First-principles data

Crystal  Space group  Case  Functional  Remark  Result
O_ad on free-standing ML 2H-MoS2  -  -  DFT-HSE06  such sites, shapes and spins missed their lab check  total spin moment, charge state 0 0.0 μ_B; d_NN(O–S), q = 0 1.46 Å; z(O) − z(outer atomic plane), charge state q = 0 1.37 Å; Bader (QTAIM) charge of the O atom, q = 0 -1.25 e
amorphous InGaZnO4 surface bearing 6.9 OH per square nanometre  -  etch step *Ga + *OH + HI(g) → *Ga-I + H2O(g) (HI turning OH into H2O, with its I going to Ga), 1.16 nm² cell  HSE06-D3(BJ)//r2SCAN+rVV10  not checked against measurements; no saddle was found; one patch of a glass that a learned potential made; the barrier from the intact adsorbed state is unknown; the surface is metastable, as it has a lower form  maximum energy climb along the path through desorption, from any state to a later one 0.67 eV
N2H4 adsorbate on β-phase Si3N4(0001) with 6.0 F and 6.0 NH per nm²  -  coverage 0.67 per nm², intact  r2SCAN+rVV10  not checked against measurements  E_slab+ads − E_slab − E_ads,free -0.57 eV
Ru  P6_3/mmc  freestanding 1.07 nm (0001) film, 5 atomic layers, with 7.9 O atoms/nm² adsorbed in an ordered layer on the top face, 300 K, current along [11-20]  RPBE on rescaled r2SCAN geometries  not checked against measurements  ballistic conductance per unit width 17.0 G₀/nm; G_ballistic/A 1.22 ×10¹⁵ S/m²; specific ballistic conductance (G/A) divided by its bulk value 0.850; relative conductivity σ/σ_bulk (constant-τ approximation, same τ for both) 0.580; G_bal/G_bal,clean along the same crystal direction 0.702
0.5 ML O(3-fold hollow)/Mo(110)-(2×1)  -  surface Mo atom (bonded to O and 10 Mo, and to N of the adsorbate; 0.9 Å below the adsorbate-free surface's top heavy atom; one of 2 alike) beside reacted ZrCp(NMe2)3 (split into C9H17N2Zr (on Mo and O) and C2H6N (on Mo)), coverage 0.89 per nm²  RPBE ΔSCF on r2SCAN+rVV10 geometries  its lab check passed, but had no case like this; other products may be lower  Mo 3d5/2 binding energy (referenced to the Fermi level, calibrated to one measured line) 228.01 eV; binding energy offset of the molybdenum 3d5/2 photoemission peak from the substrate's own peak 0.11 eV
gas-phase reaction ZrCp(NMe2)3 → Zr(NMe2)3 + Cp  -  -  a collision-limit estimate on ωB97M(2)//PBE0-D3(BJ)  not checked against measurements  upper bound on log10(k∞/s⁻¹) at 200 °C -25.7; upper bound on log10(k∞/s⁻¹) at 300 °C -17.7; upper bound on log10(k∞/s⁻¹) at 400 °C -12.1
gaseous WO⁻  -  anion of: tungsten monoxide  ωB97M-V//ωB97X-D3(BJ)  -  spin multiplicity of the ground state 4
gaseous WF2Cl⁺  -  triplet, cation of: chlorodifluorotungsten  ωB97X-D3(BJ)  a ground state's spin is unsure  ω_harm (mode 1 of 6, numbered by increasing wavenumber) 97 1/cm; ω_harm (mode 2 of 6, numbered by increasing wavenumber) 124 1/cm; ω_harm (mode 3 of 6, numbered by increasing wavenumber) 185 1/cm; ω_harm (mode 4 of 6, numbered by increasing wavenumber) 492 1/cm; ω_harm (mode 5 of 6, numbered by increasing wavenumber) 777 1/cm; ω_harm (mode 6 of 6, numbered by increasing wavenumber) 798 1/cm
H at an interstitial site in amorphous In-Ga-Zn oxide (In:Ga:Zn = 4:1:1 at. ratio)  -  174-atom sample no. 1  DFT-HSE06  a learned potential made the glass; the activation energy is too high, to judge by measurements  long-range migration barrier from the lowest-energy site, charge state +1 1.69 eV
bare (10-10) surface of AlN  -  etch step CH3Cl(g) → CH3 (on 1 Al and 1 N) + Cl (on 1 Al) (CH3Cl breaking its C-Cl bond), 0.93 nm² cell  transition-state theory on RPBE//r2SCAN+rVV10  not checked against measurements  log10 of the rate of passage through the TS in s⁻¹ per free site from the gas-phase reactant at 1 Torr and 250 °C -7.2; log10 of the rate of passage through the TS in s⁻¹ per free site from the gas-phase reactant at 1 Torr and 600 °C -3.2; log10 of the elementary-step rate constant in s⁻¹ from the adsorbed state at T = 25 °C -9.7; log10 of the elementary-step rate constant in s⁻¹ from the adsorbed state at T = 250 °C -0.2; log10 of the elementary-step rate constant in s⁻¹ from the adsorbed state at T = 600 °C 4.9
O-doped wurtzite Al0.75Sc0.25N with O on 6.25% of anion sites and charge-compensating vacancies on 2.08% of cation sites  -  (0001) film at +3% biaxial strain, one quasi-random Al35Sc12N45O3 cell, single domain  DFT-r2SCAN  not checked against measurements  piezoelectric tensor element e33 2.78 C m⁻²; piezoelectric tensor element e31 -0.49 C m⁻²; piezoelectric tensor element e15 -0.07 C m⁻²; e31,f piezoelectric coefficient of a substrate-clamped film -2.22 C m⁻²
bare TiN(100) surface  -  reaction Mo(PhEt)2 → C16H19Mo* + H* (by C-H scission, on the surface's metal atoms; Mo(PhEt)2 = bis(ethylbenzene)molybdenum) at a full inhibitor layer of 3-hexyne (bound by hexyne → C6H9* + ½ H2; 2.8 per nm²), less one molecule per cell,, 1.78 nm² cell, gas at 10 Pa  transition-state theory on rev-vdW-DF2//r2SCAN+rVV10  not checked against measurements; a spectator ligand has slipped on or left its metal; a structure isn't fully relaxed; an unconfirmed saddle; assumes that the H is carried off; with estimated vibrations  lg(r_net / s⁻¹) per site, competing pathways excluded, T = 150 °C -8.6; lg(r_net / s⁻¹) per site, competing pathways excluded, T = 250 °C -7.4; lg(r_net / s⁻¹) per site, competing pathways excluded, T = 350 °C -6.4
dried amorphous SiO2, with strained, exposed Si and 1.4 free OH per nm²  -  C atom (in C3H5O2; bonded to 3 H and C) of reacted EtCOOH (split into C3H5O2 (on Si) and H (on O)), coverage 0.69 per nm²  r2SCAN+rVV10  one small patch, and a learned potential made the glass; the surface is metastable, as it has a lower form; other products may be lower  d_C-H 1.09 Å; C–C bond length 1.53 Å; height relative to the topmost heavy atom of the surface before adsorption 3.4 Å
a-Al2O3 slab with 7.2 surface OH per nm²  -  reaction [C5H7O2]* + Ru(tmm)(CO)3 → [C5H7O2]Ru(tmm)(CO)2* + CO (Ru(tmm)(CO)3 = tricarbonyl(trimethylenemethane)ruthenium) at a full inhibitor layer of acetylacetone (enol) (bound by Hacac + OH* → C5H7O2* + H2O; 3.6 per nm²), less one molecule per cell,, 1.11 nm² cell, gas at 10 Pa  transition-state theory on rev-vdW-DF2//r2SCAN+rVV10  not checked against measurements; an unconfirmed saddle; one patch of a glass that a learned potential made; the slab has a lower form; with estimated vibrations  Arrhenius activation energy E_a with the adsorbed state as initial state, T = 250 °C 1.79 eV; log10 of the first-order rate constant for reaction of the adsorbed species, in s⁻¹, at 250 °C -5.3; log10(k_−1/s⁻¹) for the reverse step at 250 °C 5.5; log10 γ (γ = reaction probability per collision) at 250 °C -20.5
Hg2Na3  P4_2/mnm  r2SCAN structure  r2SCAN with spin–orbit coupling + Boltzmann transport with a constant relaxation time  the same calculation in r2SCAN missed its lab check on Hall coefficients for a constant mean free path; so anisotropic that a polycrystal's value can lie far from the mean  ordinary R_H at 295 K (H ∥ a, low-field limit, negative if electron-like) 3.39 ×10⁻¹⁰ m³/C; ordinary part of the weak-field Hall coefficient at 295 K for H//c (R_H < 0 if electron-like) -14.4 ×10⁻¹⁰ m³/C; ordinary Hall coefficient R_0 in the weak-field limit at 295 K, averaged over directions (negative for electron-like carriers) -2.53 ×10⁻¹⁰ m³/C
ZrO2  Pca21  interstitial Ni  DFT-r2SCAN  -  minimum Ni–O interatomic distance in charge state +4 1.83 Å; minimum Ni–O interatomic distance in charge state +3 1.82 Å; minimum Ni–O interatomic distance in charge state +2 1.91 Å; minimum Ni–O interatomic distance in charge state -2 1.99 Å
Mo_3 cluster adsorbed on Cu(100)  -  lowest form found, unreacted with the surface  RPBE  the same calculation in r2SCAN+rVV10 missed its lab check  cluster binding energy per atom vs. separated adatoms on the surface (positive = bound) 1.52 eV; adatom detachment energy (one atom, final state an isolated adatom) 1.84 eV; formation energy per atom relative to the bulk metal 1.95 eV; E_b = (E_slab + n E_atom − E_cluster/slab)/n 3.70 eV
WSi2  I4/mmm  Co atom occupying a Si lattice site (Co(Si)), rich limits set by the pure elements or spontaneous vacancies, ignoring other compounds  RPBE on r2SCAN geometries  not checked against measurements; may not be converged with the cell's size; the lone guest isn't fully relaxed  solution energy of Co under W-rich conditions, relative to bulk Co 1.25 eV; solution energy of Co under Si-rich conditions, relative to bulk Co 1.71 eV
gas-phase ion-pair formation e⁻ + ZnMe(NC4H8) → ZnMe⁻ + NC4H8⁺ (rearranged) + e⁻  -  ligand: pyrrolidino  r2SCAN-D4//ωB97X-D3(BJ)  not checked against measurements  reaction threshold energy from thermochemistry at 0 K 7.36 eV
gas-phase reaction WOCl3 → WCl3 + O  -  -  a collision-limit estimate on ωB97M(2)//PBE0-D3(BJ) with Lindemann falloff  not checked against measurements  log10 of the upper limit to the rate constant in s⁻¹ at 300 °C in 100 Pa of N2 -46.2
silylation channel of the gas-phase CoCl2 + SiH4 reaction leading to Co(SiH3)Cl + HCl  -  -  transition-state theory with Eckart tunneling on PW6B95-D3(BJ)//ωB97X-D3(BJ)  not checked against measurements  log10 k at 100 °C (high-pressure limit, k in cm³ molecule⁻¹ s⁻¹) -29.0; log10 k at 200 °C (high-pressure limit, k in cm³ molecule⁻¹ s⁻¹) -25.2; log10 k at 300 °C (high-pressure limit, k in cm³ molecule⁻¹ s⁻¹) -22.6; log10 k at 400 °C (high-pressure limit, k in cm³ molecule⁻¹ s⁻¹) -20.8
Cu(acac)2 adsorbed on Al-terminated θ-CuAl2(001) precovered with 10.9 O per nm²  -  1.83 nm² cell, acac: acetylacetonate  rev-vdW-DF2  this method missed its lab check on clean surfaces; the surface itself rearranges; the layer rearranges into a lower form than its reference; an adsorbed state may be short-lived; it may split as it lands; a bond is so stretched that an adsorbate may be little more than its pieces; it binds differently on the clean surface  change in adsorption energy relative to the clean surface (positive = weaker binding) 0.30 eV
the (21-33) twin boundary in WC-type TaN  -  -  DFT-PBEsol  not checked against measurements; a lower structure may exist  σ_GB (grain boundary energy) 3.261 J m⁻²
Σ5 (210)[001] symmetric tilt grain boundary in rock-salt HfN  -  -  PBEsol with spin–orbit coupling + Landauer transport  the same calculation in r2SCAN missed its lab check on pure metals' clean boundaries  area-normalized resistance 0.925 fΩ m²; average electron reflection coefficient 50.4 %; specific Landauer conductance (per unit area) 0.5446 ×10¹⁵ S/m²
gas-phase dissociative ionization e⁻ + Rh(MeCp)(C2H4)2 → Rh(MeCp)(C2H4)⁺ + C2H4 + 2 e⁻  -  -  PBE0-D3(BJ)//ωB97X-D3(BJ)  not checked against measurements  reaction threshold energy from thermochemistry at 0 K 8.13 eV
vacancy-compensated Si-doped rocksalt Al0.67Sc0.33N (Si on 12.5% and vacancies on 4.17% of all cation sites)  -  stress-free, one quasi-random Al24Sc16Si6N48 cell  DFT-PBEsol  not checked against measurements  a 4.196 Å
otherwise clean Ge(001)-2×1  -  reaction I* + H* → HI(g) (recombinative desorption) at facing atoms of two dimer rows (Ge-I and Ge-H), 2.56 nm² cell  RPBE//r2SCAN+rVV10  r2SCAN+rVV10 missed its lab check on barriers; no saddle was found  activation energy barrier (E_a) 1.24 eV
4H-SiC  -  complex formed by antisite Si on the C sublattice and the O interstitial (Si(C)–O(i)), 4H polytype, charge 0, C1 symmetry, local vibrational mode: the 2nd highest of 3 found about its light atoms, an asymmetric Si-Si-Si stretch, in a phonon gap  HSE06 at r2SCAN's lattice  its lab check passed, but had no case like this; the structure changed as it relaxed  harmonic vibrational frequency 700 1/cm
layered hexagonal (held flat) AlN with Mg on 12.5% of the cation sites and Ti on 12.5% of the cation sites  -  stress-free, one quasi-random Al36Mg6Ti6N48 cell  HSE06 on r2SCAN+rVV10 geometries  not checked against measurements  relative energy with respect to the wurtzite phase 98.2 meV per formula unit
gas-phase dissociative ionization e⁻ + MgH(NMe2) → Mg(NMe2) + H⁺ + 2 e⁻  -  -  PBE0-D3(BJ)//ωB97X-D3(BJ)  not checked against measurements  reaction threshold energy from thermochemistry at 0 K 16.41 eV
SiO2 (amorphous) on Ga2O3(010) (β phase)  -  mean line of the regular Si atoms inside the amorphous SiO2 in a stack  r2SCAN ΔSCF on HSE06 geometries  one small model of the interface  core-level Si 2p binding energy (from the valence band maximum of β-Ga2O3, calibrated to one measured line) 100.52 eV
the (31-41) twin boundary in AlB2-type TiB2  -  -  LDA + Landauer transport  the same calculation in r2SCAN missed its lab check on pure metals' clean boundaries; its magnetic state is unsure  spin-up channel area-specific resistance 7.48 fΩ m²; spin-down resistance-area product 7.48 fΩ m²